Computed values

Crystal, Space group, Theory, Result
Ba2ScMg3Sn4, No. 115, r²SCAN, average volume of barium atoms by Bader partitioning 30.3 Å3; average volume of scandium atoms by Bader partitioning 15.2 Å3; average volume of magnesium atoms by Bader partitioning 8.5 Å3; average volume of tin atoms by Bader partitioning 49.2 Å3
CaRhZnSi2, No. 119, r²SCAN, average volume of calcium atoms by Bader partitioning 12.9 Å3; average volume of rhodium atoms by Bader partitioning 21.0 Å3; average volume of zinc atoms by Bader partitioning 14.1 Å3; average volume of silicon atoms by Bader partitioning 18.1 Å3
Ir3PdSn4, No. 10, r²SCAN, average volume of iridium atoms by Bader partitioning 21.9 Å3; average volume of palladium atoms by Bader partitioning 19.3 Å3; average volume of tin atoms by Bader partitioning 18.0 Å3
SrPb2PuO6, No. 12, r²SCAN+U, average volume of strontium atoms by Bader partitioning 17.4 Å3; average volume of lead atoms by Bader partitioning 24.7 Å3; average volume of plutonium atoms by Bader partitioning 13.9 Å3; average volume of oxygen atoms by Bader partitioning 15.1 Å3
Sc2HfRh3, No. 65, r²SCAN, average volume of scandium atoms by Bader partitioning 10.2 Å3; average volume of hafnium atoms by Bader partitioning 13.1 Å3; average volume of rhodium atoms by Bader partitioning 22.5 Å3
(NH4)2MoO4, No. 12, r²SCAN+rVV10, average volume of nitrogen atoms by Bader partitioning 16.3 Å3; average volume of hydrogen atoms by Bader partitioning 2.5 Å3; average volume of molybdenum atoms by Bader partitioning 11.4 Å3; average volume of oxygen atoms by Bader partitioning 18.5 Å3
V2Co3B2, No. 65, r²SCAN, average volume of vanadium atoms by Bader partitioning 8.5 Å3; average volume of cobalt atoms by Bader partitioning 11.7 Å3; average volume of boron atoms by Bader partitioning 8.2 Å3
Y3ReO7, No. 20, r²SCAN, average volume of yttrium atoms by Bader partitioning 12.5 Å3; average volume of rhenium atoms by Bader partitioning 10.7 Å3; average volume of oxygen atoms by Bader partitioning 13.8 Å3
CsPoF6, R-3m, r²SCAN, average volume of cesium atoms by Bader partitioning 35.9 Å3; average volume of polonium atoms by Bader partitioning 13.2 Å3; average volume of fluorine atoms by Bader partitioning 18.6 Å3
Rb3Sr2USe6, C2/m, r²SCAN+rVV10, average volume of rubidium atoms by Bader partitioning 29.2 Å3; average volume of strontium atoms by Bader partitioning 19.7 Å3; average volume of uranium atoms by Bader partitioning 20.0 Å3; average volume of selenium atoms by Bader partitioning 41.0 Å3
SrCa8Bi6, No. 148, r²SCAN+rVV10, average volume of strontium atoms by Bader partitioning 22.1 Å3; average volume of calcium atoms by Bader partitioning 17.1 Å3; average volume of bismuth atoms by Bader partitioning 63.4 Å3
Ag2ZnSnS4, I-4, r²SCAN, average volume of silver atoms by Bader partitioning 22.2 Å3; average volume of zinc atoms by Bader partitioning 13.3 Å3; average volume of tin atoms by Bader partitioning 18.6 Å3; average volume of sulfur atoms by Bader partitioning 26.9 Å3
La3Au3In8, No. 12, r²SCAN, average volume of lanthanum atoms by Bader partitioning 24.2 Å3; average volume of gold atoms by Bader partitioning 27.4 Å3; average volume of indium atoms by Bader partitioning 24.3 Å3
La6GaTe5, No. 12, r²SCAN+rVV10, average volume of lanthanum atoms by Bader partitioning 25.0 Å3; average volume of gallium atoms by Bader partitioning 38.1 Å3; average volume of tellurium atoms by Bader partitioning 42.9 Å3
AcCoSn2, No. 63, r²SCAN, average volume of actinium atoms by Bader partitioning 26.9 Å3; average volume of cobalt atoms by Bader partitioning 17.2 Å3; average volume of tin atoms by Bader partitioning 28.7 Å3
MgHgBr2, No. 166, r²SCAN+rVV10, average volume of magnesium atoms by Bader partitioning 5.7 Å3; average volume of mercury atoms by Bader partitioning 45.6 Å3; average volume of bromine atoms by Bader partitioning 37.4 Å3
CaRhGe2, No. 63, r²SCAN, average volume of calcium atoms by Bader partitioning 13.5 Å3; average volume of rhodium atoms by Bader partitioning 20.5 Å3; average volume of germanium atoms by Bader partitioning 20.7 Å3
K2Zn3SnP4, No. 8, r²SCAN, average volume of potassium atoms by Bader partitioning 21.3 Å3; average volume of zinc atoms by Bader partitioning 15.4 Å3; average volume of tin atoms by Bader partitioning 21.7 Å3; average volume of phosphorus atoms by Bader partitioning 29.8 Å3
VFeCoBe, F-43m, r²SCAN, average volume of vanadium atoms by Bader partitioning 8.8 Å3; average volume of iron atoms by Bader partitioning 14.2 Å3; average volume of cobalt atoms by Bader partitioning 14.9 Å3; average volume of beryllium atoms by Bader partitioning 2.2 Å3
Fe4Ge, No. 87, r²SCAN, average volume of iron atoms by Bader partitioning 11.5 Å3; average volume of germanium atoms by Bader partitioning 14.9 Å3
Mg14CrVO16, No. 47, r²SCAN+U, average volume of magnesium atoms by Bader partitioning 4.5 Å3; average volume of chromium atoms by Bader partitioning 9.1 Å3; average volume of vanadium atoms by Bader partitioning 9.1 Å3; average volume of oxygen atoms by Bader partitioning 13.8 Å3
Rb2SrGeCl6, No. 14, r²SCAN+rVV10, average volume of rubidium atoms by Bader partitioning 28.4 Å3; average volume of strontium atoms by Bader partitioning 18.4 Å3; average volume of germanium atoms by Bader partitioning 16.2 Å3; average volume of chlorine atoms by Bader partitioning 34.9 Å3
Ca3AgIn3, No. 12, r²SCAN, average volume of calcium atoms by Bader partitioning 16.2 Å3; average volume of silver atoms by Bader partitioning 30.0 Å3; average volume of indium atoms by Bader partitioning 39.4 Å3
Cs3MnCl5, No. 140, r²SCAN+U+rVV10, average volume of cesium atoms by Bader partitioning 37.5 Å3; average volume of manganese atoms by Bader partitioning 13.8 Å3; average volume of chlorine atoms by Bader partitioning 35.5 Å3